- EuNiIr (Cmcm): DFT (r2SCAN) heat of formation -0.4 eV atom⁻¹
- KVBr2F (Pnma): DFT (r2SCAN) heat of formation -2.1 eV atom⁻¹
- AgBiS2 (R-3m): r²SCAN+D4 heat of formation -0.3 eV atom⁻¹ [experiment: AgBiS2 (phase not stated): formation enthalpy -118.6 kJ/mol (298 K, EMF)]
- GeOF2 (Cmc21): r²SCAN+rVV10 heat of formation -2.3 eV atom⁻¹